With r2SCAN ΔSCF, we obtain for O on N's site next to S on N's site in BN [F-43m] (charge 0, atom: S with 4 B at 1.80 to 1.92 Å, part of the defect) (remark: such values missed their lab check, which had only other elements) a S 2p XPS chemical shift vs. S on the N site (q = +1) of -0.82 eV, a S 2p BE shift due to initial-state effects, relative to the S-on-N defect at q = +1 of -0.72 eV and a S 2p XPS shift due to final-state effects (referenced to sulfur substituting for nitrogen in the +1 charge state) of -0.10 eV.
Calculations on a Cl$_\text{S}$-Ag$_\text{Zn}$ pair in sphalerite (SZn) (charge 0, atom: S with 3 Zn at 2.28 to 2.30 Å and 1 Ag at 2.44 Å, 2.4 Å from the defect) with HSE06 ΔSCF on r2SCAN geometries (remark: such values missed their lab check, which had only other elements) yield a S 2p XPS chemical shift relative to the defect-free host of -0.42 eV.
With PBEsol ΔSCF on r2SCAN geometries, we obtain for a S$_\text{C}$-B$_\text{Si}$ pair in 4H-CSi (4H polytype, charge +1, on the Si site with 4 C at 1.88 to 1.89 Å and the C site with 4 Si at 1.88 to 1.90 Å, atom: S with 1 B at 2.07 Å and 3 Si at 2.18 to 2.19 Å, part of the defect) (remark: such values missed their lab check, which had only other elements) a S 2p XPS chemical shift vs. S on the C site (q = +2) of -0.70 eV.